| formula | theory | remark | result |
|---|---|---|---|
| bilayer with W<sub>0.75</sub>Mo<sub>0.25</sub>S<sub>2</sub> on top of PtSeTe | r²SCAN+rVV10 with HSE06 band edges | this method failed a lab check: barrier for holes | valence-band offset (PtSeTe minus W0.75Mo0.25S2) 1.06 eV |
| bilayer with MgAl<sub>2</sub>S<sub>4</sub> on top of PdSe<sub>2</sub> | r²SCAN+rVV10 with HSE06 band edges | this method failed a lab check: barrier for holes | valence-band offset (PdSe<sub>2</sub> minus MgAl<sub>2</sub>S<sub>4</sub>) 0.0174 eV |
| bilayer with ZrSSe on top of ZrS<sub>2</sub> | r²SCAN+rVV10 with HSE06 band edges | this method failed a lab check: barrier for holes | valence-band offset (ZrS<sub>2</sub> minus ZrSSe) -0.655 eV |
| bilayer with ZrNCl on top of ZrSe<sub>2</sub> | r²SCAN+rVV10 with HSE06 band edges | this method failed a lab check: barrier for holes | valence-band offset (ZrSe<sub>2</sub> minus ZrNCl) 1.39 eV |